First-principles data

We ran rev-vdW-DF2 on the band of the scissor of NH2 bonded to Si (3 modes per cell) at the reacting site after the step N-H* + HfBr4 → N-HfBr3* + HBr on β-phase Si₃N₄ (0001) surface with areal densities of 6.0 NH₂/nm² and 6.0 NH/nm² (1.5 nm² supercell) (remark: not checked against measurements; the product may have lower forms) and found that its surface-normal component of the infrared intensity per cell is 43 km/mol.

When the band of the bend of OH bonded to two Hf (the higher in wavenumber of 2 such; one mode per cell) at the reacting site after the step O-H* + ZrCl4 → O-ZrCl3* + HCl on hydroxylated m-HfO₂(1̄11) with 2.3 terminal and 2.3 bridging OH groups per nm² (1.3 nm² supercell) is calculated with rev-vdW-DF2 (remark: not checked against measurements; the product may have lower forms), the surface-normal component of the infrared intensity per cell is 0.7 km/mol.